DFT results

arsenolamprite (As), freestanding sheet, 2-layer-thick film | rev-vdW-DF2 | EA 4.32 eV
FeNiB, (010) film, about 8 Å thick ({100} on the underlying tetragonal axes) | GGA-PBEsol | calculated band-gap energy 0.00 eV
Cd2SSe (space group P4/nmm), (100) surface, 10.0 Å film | r²SCAN | E$_{surf}$ 0.66 J m-2
GaAl$_2$ (space group Immm, No. 71), (001) surface plane, slab thickness = 13.0 Å | r²SCAN (remark: doubtful: it includes the strain energy of another functional's geometry) | E$_{surf}$ 1.02 J m-2